{"formula": "Fe2Pd3Au", "sg": "P4/mmm", "case": "(110) surface, 5.8 Å film", "xc": "HSE", "calculated band gap [eV]": 0.00}
{"formula": "Sr6AgCu", "sg": "P-31c, #163", "case": "Cd_Ag, 1/4 substitution", "xc": "r2SCAN+SOC", "density of states within about 0.4 eV of the Fermi level [states/eV per atom]": 0.925}
{"formula": "Sc6ReO12", "sg": "R-3, #148", "case": "neutral V_O (3-fold site), pure-element reservoirs, 38-atom supercell", "xc": "SevenNet-0 (machine-learned potential)", "defect formation energy [eV]": 3.70}
{"formula": "CaAl2O4 (monocalcium aluminate)", "sg": "P21/m, #11", "case": "Zr_Ca, 1/4 substitution", "xc": "PET-OMat-S (machine-learned potential)", "substitution energy [eV]": 3.55}
{"formula": "TiW4Si10", "sg": "I4/mmm, #139", "xc": "r²SCAN", "energy of formation [eV per atom]": -0.33}
{"formula": "Sr2MgGa3Al4", "sg": "C222, #21", "case": "Ca_Sr, 1/6 substitution", "xc": "GGA-PBEsol", "density of states within about 0.4 eV of the Fermi level [states/eV per atom]": 0.287}
{"formula": "Sc2GeS", "sg": "R-3m, #166", "xc": "HSE", "calculated band gap [eV]": 0.00}
{"formula": "Hf3PtSe8", "sg": "C2/m", "case": "sheet, 2 layers", "xc": "r2SCAN+D3(BJ)-ATM", "ionization potential [eV]": 5.65}